Calculated properties

Task: estimate the PBEsol result for Sb substituting for Bi (next to 3 Al and 1 Ga) in GaAlBi2 in R3m (1 in 14) (remark: doubtful: the k-mesh, or the interpolation on it, may be too coarse).
Answer: density of states within about 0.4 eV of the Fermi level 0.105 states/eV per atom

Q: What does SG4 give for a W dopant on a Nb site (W_Nb) in tetragonal Zr3NbCu2 in P4/mmm (substitution level 1/4)?
A: The density of states within about 0.4 eV of the Fermi level is 1.102 states/eV per atom.

Q: What does vdW-DF give for a Hf dopant on a Ta site (Hf_Ta) in tetragonal ScTa2Al4 in I4/mmm (substitution level 1/8)?
A: The density of states within about 0.4 eV of the Fermi level is 0.519 states/eV per atom.

Q: What does r²SCAN+SOC give for a neutral Pt interstitial in La3Pt4Ge4 in Immm (33-atom cell)?
A: The density of states within about 0.4 eV of the Fermi level is 0.533 states/eV per atom.